Calculated properties

silicon-rich hydrogenated amorphous silicon nitride (SiN:H) with 13% H (modelled as Si52N56H16), reaction Si-N + H2O → Si-OH + H-N of one molecule with one Si-N bond, at one 1.75 Å bond picked as typical, with the attacked Si bonded to 1 H and 3 N, and the leaving N to 3 Si at angles of 108° and 125° to the bond
functional: r2SCAN+rVV10
remark: the glass is a bond-switching model; other bonds change too
zero-point correction to the energy of the molecule beside the bond before it reacts (relative to the free gas and the empty glass): 0.12 eV

PSG with a 1:8 P:Si atomic ratio (modeled as Si₃₂P₄O₇₄), reaction P-O + HF → P-F + H-O of one molecule with one P-O bond, one representative bond, r = 1.57 Å, attacked atom P (neighbors O ×4), leaving atom O (neighbors P ×1, Si ×1, bond angle 132°)
functional: r2SCAN+rVV10
remark: the glass is a bond-switching model
zero-point correction to the energy of the molecule beside the bond before it reacts (relative to the free gas and the empty glass): 0.08 eV
zero-point correction to the reaction energy (from the free gas and the empty glass): 0.11 eV

hydrogenated amorphous silicon carbide (SiC:H) with 42% H (modelled as Si40C44H60), reaction Si-Si + HCl → Si-Cl + H-Si of one molecule with one Si-Si bond, at one 2.28 Å bond picked for a low transition state, with the attacked Si bonded to 2 C and 2 Si, and the leaving Si to 3 C and 1 Si at angles of 103°, 112° and 117° to the bond
functional: r2SCAN+rVV10
remark: the glass is a bond-switching model
zero-point correction to the energy of the molecule beside the bond before it reacts (relative to the free gas and the empty glass): 0.05 eV

amorphous SiO2 with one OH group to six Si (modelled as Si36O75H6), reaction Si-OH + H2 → Si-H + H2O of one molecule with one Si-OH bond, at one 1.62 Å bond picked as typical, with the attacked Si bonded to 4 O, and the leaving O to 1 H and 1 Si at an angle of 124° to the bond
functional: r2SCAN+rVV10
remark: the glass is a bond-switching model
zero-point correction to the energy of the molecule beside the bond before it reacts (relative to the free gas and the empty glass): 0.08 eV
zero-point correction to the transition-state energy (relative to the free gas and the empty glass): 0.12 eV
zero-point correction to the reaction energy (from the free gas and the empty glass, with the by-product removed to the gas): 0.16 eV

non-crystalline Si₂N₂O, reaction Si-N + H2O → Si-OH + H-N of one molecule with one Si-N bond, bond selected as typical, Si–N distance 1.75 Å, first shell of 4 N for the attacked Si and 3 Si for the leaving N, Si–N–Si angles involving the bond 109°, 121°
functional: r2SCAN+rVV10
remark: a learned potential made the glass
zero-point correction to the energy of the molecule beside the bond before it reacts (relative to the free gas and the empty glass): 0.11 eV

Si₂₇C₁₈O₄₅H₅₄ supercell representing low-k OSG (SiCOH) with 2 terminal methyls per 3 Si, reaction Si-O + HBr → Si-Br + H-O of one molecule with one Si-O bond, for one 1.63 Å Si–O bond selected for low transition-state energy, attacked Si coordinated by 3 O and 1 C, leaving O by 2 Si, Si–O–Si angle 140°
functional: r2SCAN+rVV10
remark: the glass is a bond-switching model
zero-point correction to the energy of the molecule beside the bond before it reacts (relative to the free gas and the empty glass): 0.04 eV
zero-point correction to the reaction energy (from the free gas and the empty glass): 0.13 eV

non-crystalline Al₂O₃, reaction Al-O + H2 → Al-H + H-O of one molecule with one Al-O bond, bond selected as typical, Al–O distance 1.83 Å, first shell of 5 O for the attacked Al and 3 Al for the leaving O, Al–O–Al angles involving the bond 98°, 107°
functional: r2SCAN+rVV10
remark: a learned potential made the glass
zero-point correction to the energy of the molecule beside the bond before it reacts (relative to the free gas and the empty glass): 0.25 eV
zero-point correction to the transition-state energy (relative to the free gas and the empty glass): 0.22 eV

OSG (SiCOH) with one methyl group per Si atom (modeled as Si₂₂C₂₂O₃₃H₆₆), reaction Si-CH3 + NH3 → Si-NH2 + CH4 of one molecule with one Si-CH3 bond, one bond selected for low E_product, r = 1.84 Å, θ(Si–C–X) = 110°/112°/112°, nearest neighbors of attacked Si: 3 O and 1 C, of leaving C: 3 H and 1 Si
functional: r2SCAN+rVV10
remark: the glass is a bond-switching model
zero-point correction to the energy of the molecule beside the bond before it reacts (relative to the free gas and the empty glass): 0.07 eV
zero-point correction to the transition-state energy (relative to the free gas and the empty glass): -0.04 eV
zero-point correction to the reaction energy (from the free gas and the empty glass, with the by-product removed to the gas): 0.00 eV

B- and P-doped silica glass with B:P:Si = 3:2:14 (simulated as Si₂₈B₆P₄O₇₅), reaction Si-O + NH3 → Si-NH2 + H-O of one molecule with one Si-O bond, one representative site, d(Si–O) = 1.64 Å, ∠Si–O–Si = 128°, attacked Si bound to 4 O, leaving O to 2 Si
functional: r2SCAN+rVV10
remark: the glass is a bond-switching model; other bonds change too
zero-point correction to the energy of the molecule beside the bond before it reacts (relative to the free gas and the empty glass): 0.17 eV

a-SiOC (9 at.% C, H-free, Si₄₂C₁₀O₆₄ supercell), reaction Si-O + H2 → Si-H + H-O of one molecule with one Si-O bond, local geometry of one site selected for a low transition state: Si–O 1.67 Å, Si–O–Si 158°, 4 O nearest neighbours at the attacked Si, 2 Si at the leaving O
functional: r2SCAN+rVV10
remark: the glass is a bond-switching model
zero-point correction to the energy of the molecule beside the bond before it reacts (relative to the free gas and the empty glass): 0.03 eV
zero-point correction to the transition-state energy (relative to the free gas and the empty glass): 0.12 eV
zero-point correction to the reaction energy (from the free gas and the empty glass): 0.26 eV

Si₄₄N₆₂H₂₆ model of a-SiN:H with 20% hydrogen content, reaction Si-H + H2 → Si-H + H2 of one molecule with one Si-H bond, at one Si–H bond of length 1.47 Å chosen for an energetically low product, with nearest neighbours 1 H and 3 N for the attacked atom and 1 Si for the leaving atom
functional: r2SCAN+rVV10
remark: the glass is a bond-switching model
zero-point correction to the energy of the molecule beside the bond before it reacts (relative to the free gas and the empty glass): 0.04 eV

BSG (Si₃₀B₈O₇₂, B:Si = 4:15), reaction B-O + H2O → B-OH + H-O of one molecule with one B-O bond, single site chosen for a low-energy product: bond length 1.37 Å, B under attack with 3 O neighbors, departing O with 2 B neighbors and a bond angle of 130°
functional: r2SCAN+rVV10
remark: the glass is a bond-switching model
zero-point correction to the energy of the molecule beside the bond before it reacts (relative to the free gas and the empty glass): 0.12 eV
zero-point correction to the transition-state energy (relative to the free gas and the empty glass): -0.01 eV
zero-point correction to the reaction energy (from the free gas and the empty glass): 0.13 eV